Calculated properties

Compound, Symmetry, System, Method, Remark, A(¹¹⁵In) principal value (smallest in magnitude) [MHz], A(¹¹⁵In) principal value (second largest in magnitude) [MHz], ¹¹⁵In HFC tensor principal value of greatest magnitude [MHz]
bixbyite In2O3, Ia-3, "Ga at the In position neighboring F at an interstitial site (Ga_In–F_i), charge 0, spin 1/2, on the In site with 6 O at a mean 2.18 Å, about C1 symmetry, nucleus: In with 6 O at 2.13 to 2.24 Å, 3.47 Å from the atom with the most spin", HSE, the isotropic part lacks core polarization, -16.4, -17.2, -18.4